Calculated properties

MACE-MPA-0+D3(BJ) (machine-learned potential) run on Ca2ScNbO6 (Pmm2, No. 25) finished: shear modulus (Hill average) = 48.12 GPa, Young's modulus (Hill average) = 125.4 GPa, Poisson's ratio (Hill average) = 0.303, longitudinal speed of sound in a polycrystal = 6.637 km/s, transverse speed of sound in a polycrystal = 3.531 km/s, elastic Debye temperature = 493.1 K
PBE+D3 run on elemental selenium (P3121, No. 152) finished: shear modulus (Hill average) = 13.77 GPa, Young's modulus (Hill average) = 33.47 GPa, elastic constant C11 = 23.29 GPa, elastic constant C12 = 6.51 GPa, elastic constant C13 = 18.28 GPa [lab value: Se (amorphous): Young's modulus = 10 GPa; Se (gray, P3121): shear modulus = 6.46 GPa]